Calculated properties

hydrogenated amorphous silicon, with 10% H (modelled as H12Si108), reaction Si-H + HCl → Si-Cl + H2 of one molecule with one Si-H bond, at one 1.5 Å bond picked for a low product, with the attacked Si bonded to 1 H and 3 Si, and the leaving H to 1 Si by rev-vdW-DF2 on r2SCAN+rVV10 geometries (remark: the same calculation in r2SCAN+rVV10 missed its lab check on reaction energies; a learned potential made the glass; some cells of the glass have a lower form) -> energy of reaction (referenced to the free gas and pristine glass, with the byproduct desorbed to the gas phase, negative when favorable) -0.94 eV
reaction Al(N(CH3)2)2Cl* → Al(N(CH3)2)Cl* + N(CH3)2* on Al-terminated D023-ZrAl3(110) by RPBE//rev-vdW-DF2 (remark: this method puts whole depositions too far uphill) -> reaction energy for separately adsorbed reactants and products -0.46 eV
reaction Al(N(CH3)2)3* + Ni(tmeda)Cl2* → Al(N(CH3)2)3Cl* + Ni(tmeda)Cl* on Al-terminated NiAl(100), tmeda: tetramethylethylenediamine by rev-vdW-DF2 (remark: this method puts whole depositions too far uphill) -> reaction energy for separately adsorbed reactants and products -0.12 eV
CH₃CCC(ads) → CH₂CCC(ads) + H(ads) on CoSi₂(110) with mixed Co/Si termination by r2SCAN+rVV10//rev-vdW-DF2 (remark: not checked against measurements) -> reaction energy for separately adsorbed reactants and products 0.24 eV
CH₃OH* → CH₃O* + H* on Ru(0001) at a precoverage of 1.3 COD per nm², 1.59 nm² cell, cod: 1,5-cyclooctadiene by optB88-vdW//rev-vdW-DF2 (remark: not checked against measurements) -> reaction energy for separately adsorbed reactants and products -0.67 eV
the reaction TiCpCl3* + SiCl3* → TiCpCl2* + SiCl4* on Si-terminated C49-TiSi2(021) (axes a < c < b) by r2SCAN+rVV10//rev-vdW-DF2 (remark: this method puts whole depositions too far uphill; an adsorbed state has a lower form, perhaps behind a barrier; the surface itself rearranges) -> reaction energy for separately adsorbed reactants and products -0.55 eV
surface reaction CCHCHCHC* → CHCHC* + CHC* on θ-phase CuAl₂(101) (Al/Cu termination) by rev-vdW-DF2 (remark: not checked against measurements) -> reaction energy for separately adsorbed reactants and products 0.50 eV
reaction SiH4* + F* → SiH3* + HF* on Si-terminated PtSi(011) (axes b < a < c) precovered with 5.1 F per nm², simulation cell of 1.58 nm² in the surface plane by rev-vdW-DF2 (remark: not checked against measurements; it may split as it lands; the surface itself rearranges) -> reaction energy for separately adsorbed reactants and products 0.44 eV
SiH₂Cl₂* → SiHCl₂* + H* step on a CoSi(100) slab with Co/Si termination and 2.6 acac per nm² already adsorbed, 1.56 nm² cell, acac: acetylacetonate by optB88-vdW//rev-vdW-DF2 (remark: not checked against measurements; it may split as it lands) -> reaction energy for separately adsorbed reactants and products -0.70 eV
the reaction CH3CH(CH3)N* → CH3C(CH3)N* + H* on Ni/Si-terminated NiSi(010) (axes b < a < c) by rev-vdW-DF2 (remark: not checked against measurements) -> reaction energy for separately adsorbed reactants and products 0.19 eV
MeCp(ads) → cyclo[C(CH₂)CHCHCHCH](ads) + H(ads) on Rh(100) by rev-vdW-DF2 (remark: not checked against measurements) -> reaction energy for separately adsorbed reactants and products -0.33 eV
OSG (SiCOH) with one methyl group per Si atom (modeled as Si₂₂C₂₂O₃₃H₆₆), reaction Si-CH3 + HBr → Si-Br + CH4 of one molecule with one Si-CH3 bond, single site chosen for a low-energy product: bond length 1.85 Å, Si under attack with 2 O and 2 C neighbors, departing C with 3 H and 1 Si neighbors and angles to the bond of 111°, 111° and 112° by r2SCAN+rVV10 (remark: this method missed its lab check on reaction energies; the glass is a bond-switching model) -> energy of reaction (referenced to the free gas and pristine glass, with the byproduct desorbed to the gas phase, negative when favorable) -1.20 eV
reaction Cu(iPr-amd)* → Cu* + iPr-amd* on Al/Cu-terminated η2-CuAl(001) (axes b < c < a), iPr-amd: N,N'-diisopropylacetamidinate by RPBE//rev-vdW-DF2 (remark: this method puts whole depositions too far uphill) -> reaction energy for separately adsorbed reactants and products -0.18 eV
SiI₃N(CH₃)₂* → N(CH₃)₂* + SiI₃* on HfSi(210) (Si-term., b < c < a) by RPBE//rev-vdW-DF2 (remark: not checked against measurements; an adsorbate has partly split) -> reaction energy for separately adsorbed reactants and products -0.59 eV
transfer of one hydrogen atom from CH₃CH₂I* to the surface, leaving CH₂CH₂I*, on Ir(111) initially covered with 1.9 Cp rings/nm², simulation cell of 1.61 nm² in the surface plane by rev-vdW-DF2 (remark: not checked against measurements; the layer has a lower arrangement that the search missed) -> reaction energy for separately adsorbed reactants and products -0.16 eV
elementary step SiH₂Cl₂* → SiH₂Cl* + Cl* on NiSi₂(111) (Si termination) with CH₂CHCH₂ pre-adsorbed at 5.2 per nm², simulation cell of 1.15 nm² in the surface plane by rev-vdW-DF2 (remark: not checked against measurements; the surface itself rearranges; the layer has a lower arrangement that the search missed; the search may have missed a lower arrangement of the layer) -> reaction energy for separately adsorbed reactants and products -0.46 eV